Relaxed structures from a DFT study of C on N's site at the threading mixed (a+c) dislocation in AlN (P63mc)

They can include metastable forms and reference structures, such as a clean host or a free molecule. Learned potentials proposed many of the starting structures, and made any amorphous part.

The defect in the dipole's cell (Al336CN335, net moment 1 μB), relaxed in r2SCAN:
672
Lattice="18.421 -18.8895 1.8583 18.7425 18.8895 -2.6399 0 0 9.9566" pbc="T T T"
N 22.889 11.659 -1.551
N 16.706 11.746 -1.468
Al 27.487 7.237 -1.412
N 19.827 11.701 -1.429
N 15.312 14.52 -1.354
Al 25.936 9.856 -1.273
N 21.55 14.379 -1.285
N 18.463 14.424 -1.25
Al 24.432 7.212 -1.083
Al 13.507 9.933 -1.14
Al 26.067 4.584 -1.048
Al 15.114 7.2 -0.994
Al 22.872 9.875 -1.004
Al 24.457 12.522 -1.024
N 20.38 17.1 -0.979
N 17.299 17.161 -0.968
Al 18.259 7.215 -0.883
Al 21.366 7.204 -0.912
Al 16.654 9.923 -0.938
Al 19.784 9.898 -0.893
Al 15.142 12.669 -0.928
Al 27.889 2.036 -0.775
Al 16.836 4.514 -0.795
Al 19.958 4.519 -0.768
Al 23.035 4.523 -0.843
Al 18.297 12.605 -0.796
Al 21.401 12.572 -0.826
Al 31.399 1.253 -0.681
Al 24.842 1.857 -0.676
Al 34.481 0.98 -0.647
Al 18.682 1.818 -0.576
Al 21.768 1.821 -0.601
Al 16.95 15.339 -0.602
Al 20.061 15.286 -0.58
Al 29.572 -0.48 -0.525
Al 23.584 -0.876 -0.382
Al 26.641 -0.78 -0.391
N 31.87 4.674 -0.307
Al 18.895 18.011 -0.277
Al 25.448 -3.558 -0.11
Al 9.438 0.45 -0.071
Al 33.413 3.704 -0.097
Al 28.594 -3.366 0.036
N 7.095 4.414 -0.012
C 30.498 -4.173 0.114
Al 6.546 0.775 0.054
Al 3.487 0.866 0.06
Al 27.204 -6.236 0.189
Al 13.18 -3.685 0.235
N 28.986 4.639 0.327
N 8.838 7.1 0.309
Al 5.428 3.536 0.389
N 10.376 4.268 0.485
N 27.439 7.25 0.468
N 10.41 9.915 0.469
Al 30.39 -6.157 0.58
N 8.715 -4.669 0.63
Al 8.619 3.431 0.605
N 25.897 9.881 0.611
Al 11.768 -6.375 0.708
Al 30.555 3.863 0.731
Al 7.197 6.207 0.705
N 11.968 7.114 0.662
N 7.169 -7.276 0.788
N 26.053 4.561 0.833
N 24.413 7.212 0.803
N 13.526 9.938 0.778
N 32.651 -1.554 0.921
Al 29.019 6.399 0.883
N 15.129 7.189 0.919
N 22.848 9.89 0.888
N 24.409 12.56 0.863
Al 10.256 -9.022 0.974
Al 10.27 -3.88 0.997
N 13.68 4.408 0.969
N 23.045 4.508 1.049
Al 10.365 6.122 1.049
N 18.269 7.208 1.021
N 21.364 7.202 0.984
Al 27.471 9.007 1.037
N 16.664 9.925 0.969
N 19.777 9.906 1.006
N 15.157 12.675 0.983
Al 32.23 -3.383 1.125
N 27.937 1.956 1.109
N 16.857 4.493 1.113
N 19.975 4.505 1.132
N 18.285 12.622 1.108
N 21.369 12.598 1.07
Al 8.742 -6.417 1.2
N 5.815 -4.576 1.162
N 31.417 1.403 1.216
N 24.872 1.824 1.224
Al 11.941 8.97 1.207
N 29.556 -0.522 1.345
N 34.496 1.043 1.26
N 12.502 1.608 1.332
N 15.608 1.76 1.317
N 18.705 1.799 1.326
N 21.793 1.802 1.3
Al 25.982 6.348 1.306
N 20.014 15.32 1.321
N 16.916 15.362 1.305
Al 27.622 3.747 1.387
Al 13.558 6.255 1.424
Al 24.406 8.986 1.368
Al 13.529 11.772 1.379
N 7.789 -1.971 1.497
N 20.529 -0.909 1.535
N 23.61 -0.9 1.518
N 26.671 -0.834 1.504
Al 12.162 3.436 1.545
Al 22.927 6.307 1.543
Al 15.08 9.018 1.468
Al 22.906 11.653 1.538
N 4.718 -1.837 1.602
N 11.319 -1.334 1.634
N 14.354 -0.998 1.637
N 17.443 -0.921 1.572
Al 34.264 -0.789 1.611
Al 24.616 3.635 1.64
Al 16.716 6.312 1.602
Al 19.839 6.312 1.636
Al 18.221 9.013 1.585
Al 21.33 8.991 1.553
Al 16.693 11.727 1.6
N 18.851 18.052 1.622
N 22.322 -14.388 1.712
N 19.205 -14.339 1.726
Al 7.377 -3.752 1.725
N 22.351 -3.619 1.737
Al 31.319 -0.502 1.747
Al 15.324 3.58 1.721
Al 19.825 11.688 1.65
Al 15.276 14.461 1.705
N 19.249 -3.616 1.758
N 25.484 -3.591 1.798
N 9.412 0.482 1.792
Al 18.453 3.612 1.778
Al 21.55 3.611 1.753
N 33.387 3.789 1.774
Al 18.441 14.394 1.825
Al 21.536 14.356 1.798
Al 18.83 -17.981 1.943
N 16.151 -14.27 1.882
N 20.934 -11.686 1.874
N 24.082 -11.735 1.934
N 22.553 -9.018 1.939
N 20.945 -6.317 1.879
N 24.072 -6.319 1.919
N 16.178 -3.636 1.867
N 6.556 0.816 1.944
Al 23.376 0.919 1.938
Al 26.477 1.001 1.877
Al 29.575 1.387 1.909
N 17.837 -11.644 1.972
N 19.434 -8.991 1.961
N 17.847 -6.309 1.964
Al 4.385 -3.646 1.976
N 28.671 -3.474 1.961
Al 14.129 0.831 2.013
N 3.507 0.895 1.959
Al 17.2 0.896 1.994
Al 20.286 0.906 1.977
Al 33.036 2.008 2.029
N 16.345 -8.98 2.132
N 25.699 -9.025 2.063
N 27.225 -6.261 2.099
N 13.155 -3.761 2.102
Al 17.28 17.12 2.107
Al 20.356 17.072 2.098
Al 20.729 -15.298 2.213
N 14.769 -11.609 2.246
N 14.781 -6.343 2.186
Al 19.022 -1.803 2.211
Al 22.107 -1.8 2.186
Al 25.199 -1.761 2.194
Al 28.302 -1.621 2.185
Al 11.172 0.52 2.179
Al 17.661 -15.26 2.292
Al 15.95 -1.826 2.285
Al 9.484 -1.49 2.333
Al 6.337 -1.021 2.277
Al 3.234 -0.926 2.332
N 5.451 3.571 2.296
Al 22.475 -12.617 2.426
N 13.269 -8.974 2.448
Al 20.82 -4.507 2.38
Al 23.941 -4.496 2.402
Al 12.9 -1.971 2.396
Al 19.375 -12.581 2.451
Al 20.987 -9.902 2.514
Al 19.41 -7.199 2.527
Al 22.512 -7.21 2.498
N 30.416 -6.16 2.506
Al 17.745 -4.507 2.456
Al 27.123 -4.416 2.535
N 8.633 3.435 2.494
N 30.415 3.714 2.503
Al 16.319 -12.537 2.64
Al 17.903 -9.879 2.619
Al 24.109 -9.929 2.56
Al 25.654 -7.193 2.603
N 11.717 -6.345 2.587
N 7.225 6.225 2.614
N 11.727 -11.599 2.665
Al 16.348 -7.203 2.694
Al 14.721 -4.553 2.655
Al 8.189 1.591 2.65
Al 5.106 1.741 2.655
Al 2.023 1.801 2.657
Al 27.249 -9.948 2.758
N 10.145 -3.663 2.768
Al 31.96 4.612 2.808
N 28.958 6.365 2.764
Al 14.842 -9.856 2.879
N 10.206 -8.997 2.855
Al 28.804 -7.126 2.876
N 27.423 8.983 2.921
Al 13.297 -12.487 3.036
Al 13.298 -7.21 3.01
N 32.2 -3.412 3.015
N 10.419 6.124 2.972
N 8.688 -6.364 3.079
Al 11.704 -4.556 3.102
Al 30.476 -4.311 3.059
Al 7.098 4.374 3.05
N 11.973 8.96 3.124
N 25.928 6.315 3.192
Al 11.79 -9.856 3.264
N 27.523 3.672 3.252
N 13.585 6.241 3.335
N 24.369 8.969 3.257
N 13.546 11.788 3.295
Al 10.263 -7.25 3.448
N 12.143 3.447 3.438
Al 29.088 4.623 3.442
N 22.888 6.282 3.438
Al 8.808 7.087 3.37
N 15.095 9.018 3.379
N 21.311 8.984 3.449
N 22.889 11.659 3.428
N 34.226 -0.759 3.503
N 24.552 3.593 3.531
N 16.711 6.299 3.507
N 19.815 6.295 3.536
N 18.219 9.012 3.488
Al 10.38 9.909 3.531
N 16.705 11.743 3.509
N 19.826 11.7 3.55
N 7.279 -3.667 3.591
N 31.3 -0.523 3.619
N 15.302 3.56 3.628
Al 10.422 4.296 3.571
Al 27.486 7.238 3.567
N 15.299 14.502 3.622
Al 8.833 -4.627 3.747
N 18.419 3.587 3.682
N 21.503 3.58 3.652
Al 11.949 7.125 3.722
Al 25.935 9.857 3.705
N 18.459 14.421 3.73
N 21.548 14.378 3.694
N 18.848 -17.947 3.844
N 23.328 0.879 3.839
N 26.43 0.951 3.778
N 29.532 1.323 3.798
Al 13.499 9.941 3.84
Al 7.217 -7.259 3.885
N 4.319 -3.601 3.869
N 14.102 0.797 3.908
N 17.165 0.862 3.893
N 20.243 0.872 3.878
N 33.024 2.053 3.909
Al 26.067 4.582 3.931
Al 24.432 7.211 3.895
Al 32.635 -1.656 3.974
Al 13.657 4.451 4.03
Al 15.112 7.203 3.984
Al 16.654 9.922 4.041
Al 22.871 9.875 3.975
Al 24.456 12.522 3.954
N 20.378 17.099 4
N 17.294 17.153 4.011
N 20.746 -15.27 4.115
N 18.982 -1.837 4.111
N 22.07 -1.833 4.087
N 25.167 -1.801 4.095
N 28.261 -1.698 4.08
N 11.154 0.551 4.054
Al 23.036 4.522 4.135
Al 18.259 7.215 4.095
Al 21.366 7.204 4.066
Al 19.784 9.897 4.085
Al 15.139 12.656 4.053
N 17.667 -15.224 4.188
N 15.909 -1.865 4.181
N 9.426 -1.384 4.236
N 6.28 -0.967 4.18
N 3.18 -0.88 4.233
Al 27.891 2.032 4.206
Al 16.836 4.514 4.183
Al 19.958 4.519 4.21
Al 18.296 12.602 4.184
Al 21.4 12.572 4.152
N 19.374 -12.56 4.347
N 22.488 -12.594 4.329
Al 5.828 -4.598 4.26
N 17.703 -4.534 4.35
N 20.791 -4.529 4.28
N 23.926 -4.518 4.309
N 12.881 -2.025 4.275
Al 34.485 0.984 4.332
Al 31.402 1.248 4.304
Al 24.847 1.852 4.302
N 20.982 -9.893 4.414
N 19.385 -7.207 4.423
N 22.503 -7.217 4.402
Al 29.578 -0.492 4.448
Al 12.503 1.674 4.402
Al 15.592 1.791 4.392
Al 18.683 1.818 4.402
Al 21.77 1.82 4.377
Al 16.945 15.333 4.378
Al 20.059 15.285 4.399
N 16.303 -12.51 4.526
N 17.882 -9.87 4.512
N 24.12 -9.923 4.468
N 25.662 -7.205 4.516
N 14.66 -4.588 4.539
N 27.123 -4.443 4.458
N 8.138 1.654 4.541
Al 17.366 -17.035 4.571
N 16.306 -7.215 4.583
Al 7.737 -2.045 4.596
Al 17.426 -0.896 4.649
Al 20.508 -0.89 4.612
Al 23.59 -0.878 4.596
Al 26.662 -0.803 4.582
N 1.979 1.844 4.557
N 5.065 1.788 4.555
N 27.275 -9.957 4.674
Al 4.688 -1.869 4.679
Al 11.29 -1.215 4.729
Al 14.341 -0.955 4.713
N 31.875 4.682 4.673
Al 18.892 18.009 4.701
Al 19.244 -14.371 4.808
Al 22.344 -14.417 4.786
N 14.804 -9.86 4.765
N 28.828 -7.143 4.793
Al 19.236 -3.597 4.836
Al 22.33 -3.599 4.81
N 13.252 -12.498 4.914
N 13.242 -7.236 4.894
Al 25.46 -3.563 4.864
Al 9.438 0.45 4.907
Al 33.414 3.706 4.882
Al 16.212 -14.308 4.975
Al 20.949 -11.698 4.952
Al 24.077 -11.747 5.003
Al 19.445 -8.989 5.042
Al 22.548 -9.016 5.013
Al 17.853 -6.296 5.047
Al 20.937 -6.304 4.957
Al 24.053 -6.305 4.991
N 11.621 -4.635 4.971
N 30.382 -4.291 4.959
Al 16.177 -3.61 4.951
Al 6.547 0.775 5.032
Al 3.489 0.866 5.039
N 7.096 4.414 4.966
Al 17.873 -11.658 5.059
N 11.742 -9.877 5.146
Al 25.678 -9.025 5.13
Al 28.652 -3.462 5.084
Al 16.373 -8.978 5.22
Al 27.192 -6.246 5.167
Al 13.18 -3.684 5.213
Al 14.826 -11.628 5.339
N 10.205 -7.279 5.328
Al 14.802 -6.322 5.28
N 28.978 4.648 5.302
N 8.838 7.101 5.288
Al 5.429 3.536 5.367
N 27.437 7.253 5.447
N 10.408 9.918 5.447
Al 13.313 -8.985 5.542
Al 30.354 -6.135 5.527
N 10.376 4.269 5.463
N 8.715 -4.668 5.608
Al 8.62 3.432 5.583
N 11.967 7.116 5.64
N 25.896 9.882 5.59
Al 11.768 -6.375 5.686
Al 30.551 3.885 5.7
Al 7.197 6.207 5.683
Al 11.787 -11.624 5.764
N 7.169 -7.276 5.766
N 26.052 4.562 5.811
N 24.412 7.213 5.782
N 13.519 9.949 5.755
N 24.408 12.561 5.842
N 32.625 -1.597 5.888
N 13.68 4.409 5.947
Al 29.017 6.405 5.863
N 15.126 7.193 5.897
N 16.662 9.927 5.948
N 22.848 9.89 5.867
Al 10.256 -9.021 5.952
Al 10.27 -3.88 5.975
N 23.044 4.509 6.027
Al 10.365 6.123 6.027
N 18.268 7.209 5.999
N 21.364 7.202 5.962
Al 27.47 9.009 6.016
N 19.776 9.907 5.985
N 21.368 12.598 6.048
N 15.151 12.674 5.962
N 5.814 -4.576 6.141
Al 32.219 -3.422 6.072
N 27.939 1.958 6.089
N 16.856 4.494 6.091
N 19.975 4.506 6.11
N 18.281 12.622 6.086
Al 8.742 -6.417 6.178
N 34.493 1.03 6.237
N 31.425 1.379 6.2
N 24.871 1.826 6.201
Al 11.94 8.972 6.185
N 29.551 -0.53 6.319
N 12.502 1.609 6.31
N 15.608 1.76 6.296
N 18.705 1.8 6.305
N 21.792 1.802 6.277
Al 25.981 6.349 6.284
Al 24.406 8.987 6.347
N 20.008 15.32 6.299
N 16.896 15.358 6.28
Al 27.622 3.749 6.366
Al 13.558 6.257 6.403
Al 15.076 9.023 6.445
Al 13.514 11.791 6.352
N 17.323 -16.994 6.469
N 7.789 -1.971 6.475
N 17.443 -0.92 6.55
N 20.528 -0.909 6.513
N 23.608 -0.898 6.496
N 26.665 -0.831 6.474
Al 12.162 3.437 6.523
Al 22.927 6.308 6.521
Al 21.329 8.992 6.531
Al 22.905 11.654 6.516
N 4.717 -1.837 6.58
N 11.319 -1.334 6.612
N 14.354 -0.998 6.615
Al 34.252 -0.805 6.583
Al 24.615 3.636 6.617
Al 16.715 6.314 6.579
Al 19.838 6.312 6.614
Al 18.219 9.014 6.563
Al 16.688 11.729 6.58
Al 19.823 11.69 6.629
N 18.844 18.05 6.599
N 22.322 -14.388 6.69
N 19.206 -14.338 6.704
Al 7.377 -3.752 6.703
N 19.249 -3.615 6.736
N 22.349 -3.618 6.715
Al 31.312 -0.516 6.727
Al 15.323 3.581 6.699
Al 21.55 3.612 6.731
Al 15.247 14.457 6.687
N 16.178 -3.636 6.845
N 25.479 -3.588 6.773
N 9.412 0.482 6.77
Al 26.474 1.003 6.849
Al 18.452 3.613 6.756
N 33.389 3.782 6.752
Al 18.43 14.395 6.802
Al 21.533 14.357 6.776
Al 18.833 -17.98 6.921
N 16.152 -14.269 6.861
N 20.934 -11.685 6.852
N 24.082 -11.735 6.913
N 19.434 -8.991 6.939
N 22.553 -9.018 6.917
N 17.847 -6.309 6.942
N 20.944 -6.317 6.858
N 24.07 -6.319 6.897
N 6.556 0.815 6.922
N 3.507 0.895 6.937
Al 23.375 0.92 6.916
Al 29.58 1.39 6.884
N 17.837 -11.644 6.951
N 25.698 -9.024 7.041
Al 4.384 -3.646 6.955
N 28.657 -3.464 6.99
Al 14.129 0.832 6.991
Al 17.2 0.896 6.972
Al 20.285 0.906 6.955
Al 33.037 2 7.005
N 16.346 -8.979 7.11
N 27.218 -6.257 7.078
N 13.155 -3.761 7.081
Al 17.27 17.119 7.084
Al 20.352 17.072 7.075
Al 20.73 -15.298 7.191
N 14.77 -11.606 7.224
N 14.781 -6.342 7.164
Al 19.022 -1.803 7.19
Al 22.105 -1.799 7.163
Al 25.195 -1.758 7.17
Al 28.282 -1.61 7.163
Al 11.172 0.52 7.157
Al 17.662 -15.259 7.271
Al 15.95 -1.826 7.263
Al 9.483 -1.489 7.311
Al 6.336 -1.021 7.255
Al 3.232 -0.926 7.31
N 5.451 3.571 7.275
Al 19.375 -12.581 7.429
Al 22.475 -12.617 7.405
N 13.269 -8.974 7.426
Al 17.745 -4.507 7.434
Al 20.819 -4.506 7.358
Al 23.937 -4.495 7.378
Al 12.9 -1.97 7.374
Al 20.987 -9.902 7.492
Al 24.109 -9.929 7.538
Al 19.409 -7.199 7.505
Al 22.511 -7.21 7.476
N 30.391 -6.124 7.455
Al 27.1 -4.411 7.518
N 8.633 3.435 7.473
N 30.416 3.709 7.469
Al 16.32 -12.536 7.618
N 11.727 -11.597 7.644
Al 17.904 -9.878 7.598
Al 25.651 -7.193 7.584
N 11.717 -6.344 7.565
Al 14.721 -4.553 7.633
Al 8.188 1.591 7.628
Al 5.106 1.741 7.634
Al 2.022 1.8 7.635
N 7.225 6.225 7.593
Al 27.248 -9.947 7.736
Al 16.348 -7.203 7.672
N 10.144 -3.663 7.746
N 28.959 6.363 7.744
N 10.206 -8.996 7.833
Al 31.961 4.605 7.784
Al 14.843 -9.855 7.857
Al 28.798 -7.121 7.85
N 27.424 8.982 7.9
Al 13.299 -12.481 8.015
Al 13.298 -7.209 7.988
Al 30.338 -4.273 8.002
N 32.127 -3.452 7.965
Al 7.099 4.374 8.028
N 10.42 6.124 7.95
N 8.687 -6.364 8.057
Al 11.704 -4.556 8.08
N 11.976 8.958 8.102
Al 11.789 -9.854 8.242
N 27.524 3.676 8.23
N 25.928 6.316 8.17
N 24.369 8.97 8.235
N 13.586 6.24 8.313
Al 8.809 7.088 8.348
N 13.563 11.77 8.269
Al 10.262 -7.249 8.427
N 12.143 3.447 8.416
Al 29.094 4.619 8.422
N 22.887 6.283 8.416
N 15.099 9.013 8.356
N 21.311 8.985 8.427
N 34.211 -0.768 8.474
N 24.551 3.596 8.509
Al 10.421 4.295 8.549
N 16.713 6.298 8.485
N 19.815 6.295 8.514
N 18.219 9.013 8.467
Al 10.383 9.91 8.509
N 7.278 -3.667 8.57
N 31.288 -0.524 8.598
N 15.302 3.559 8.606
N 21.503 3.58 8.63
Al 8.832 -4.627 8.725
N 18.419 3.587 8.66
Al 11.95 7.124 8.7
N 18.848 -17.949 8.823
N 4.317 -3.601 8.847
N 23.326 0.881 8.817
N 26.422 0.962 8.752
N 29.531 1.33 8.773
Al 7.216 -7.258 8.863
N 14.102 0.797 8.886
N 17.164 0.862 8.871
N 20.241 0.872 8.856
N 33.023 2.051 8.885
Al 32.617 -1.649 8.976
N 11.153 0.551 9.032
Al 13.657 4.451 9.008
N 20.746 -15.27 9.094
N 18.98 -1.837 9.089
N 22.066 -1.833 9.065
N 25.159 -1.795 9.073
N 28.228 -1.645 9.052
N 17.667 -15.227 9.166
Al 5.827 -4.598 9.238
N 15.909 -1.865 9.16
N 9.426 -1.384 9.214
N 6.279 -0.967 9.158
N 3.177 -0.88 9.211
N 19.374 -12.561 9.326
N 22.488 -12.594 9.307
N 17.702 -4.535 9.328
N 20.79 -4.529 9.259
N 23.921 -4.517 9.286
N 12.881 -2.025 9.254
N 20.982 -9.893 9.392
N 24.121 -9.922 9.446
N 19.385 -7.207 9.402
N 22.505 -7.217 9.381
N 27.104 -4.431 9.43
Al 12.503 1.673 9.38
Al 15.592 1.791 9.37
Al 17.364 -17.04 9.549
N 16.303 -12.512 9.504
N 17.882 -9.871 9.49
N 25.667 -7.201 9.497
N 14.66 -4.588 9.517
N 8.137 1.654 9.52
N 1.977 1.843 9.535
N 5.064 1.788 9.533
N 16.306 -7.216 9.561
Al 7.736 -2.045 9.574
Al 17.425 -0.896 9.627
Al 20.506 -0.89 9.59
N 27.277 -9.956 9.653
N 14.804 -9.861 9.744
Al 4.686 -1.869 9.657
Al 11.289 -1.215 9.707
Al 14.341 -0.955 9.691
Al 19.244 -14.373 9.786
Al 22.344 -14.417 9.764
N 28.84 -7.14 9.77
Al 19.235 -3.597 9.814
Al 22.327 -3.599 9.789
N 13.253 -12.501 9.893
Al 20.949 -11.698 9.931
N 13.242 -7.236 9.873
Al 20.937 -6.304 9.935
N 11.621 -4.635 9.949
Al 16.177 -3.61 9.93
Al 16.212 -14.311 9.953
Al 17.872 -11.659 10.037
Al 24.077 -11.747 9.981
Al 19.445 -8.989 10.021
Al 22.548 -9.015 9.991
Al 17.853 -6.296 10.026
Al 24.055 -6.304 9.97
N 11.742 -9.878 10.124
Al 25.681 -9.023 10.108
Al 16.373 -8.978 10.199
Al 14.826 -11.63 10.318
N 10.205 -7.28 10.306
Al 14.802 -6.322 10.258
Al 13.313 -8.986 10.521
Al 11.788 -11.625 10.743
N 17.32 -16.997 11.446
